Simulation summary

| Formula | System | Functional | Remark | Result |
|---|---|---|---|---|
| native copper oxide modeled as Cu₂O(100) with 5.6 bridging OH nm⁻² | reaction HfCl4 → HfCl3* + Cl* at a full inhibitor layer of ethanol (bound by EtOH + OH* → C2H5O* + H2O; 5.6 per nm²), less one molecule per cell,, at a gas pressure of 10 Pa, in a 1.43 nm² simulation cell | transition-state theory on rev-vdW-DF2//r²SCAN+rVV10 | not checked against measurements; a higher saddle may lie on the way; a product has no bond to the surface, and might desorb; the product can fall back, so it assumes a further step that takes 1 s; with estimated vibrations | log10 of the net rate per site in s⁻¹ at 150 °C, ignoring competing reactions 3.5; log10 of the net rate per site in s⁻¹ at 250 °C, ignoring competing reactions 0.7; log10 of the net rate per site in s⁻¹ at 350 °C, ignoring competing reactions -1.4 |
| non-crystalline SiO₂ with an areal fluorine density of 4.1 atoms nm⁻² | reaction RuO4 → RuO4 (which only trades O with the surface, and is left with no bond to it), at a gas pressure of 10 Pa, in a 1.45 nm² simulation cell | transition-state theory on HSE06-D3(BJ)//r²SCAN+rVV10 | r2SCAN+rVV10 missed its lab check on sticking probabilities; a product has no bond to the surface, and might desorb; one patch of a glass that a learned potential made; other bonds change too; the slab has a lower form; with estimated vibrations | log10 of the net rate per site in s⁻¹ at 150 °C, ignoring competing reactions -25.4; log10 of the net rate per site in s⁻¹ at 250 °C, ignoring competing reactions -20.5; log10 of the net rate per site in s⁻¹ at 350 °C, ignoring competing reactions -17.2; log10 of the net rate per site in s⁻¹ at 450 °C, ignoring competing reactions -14.8 |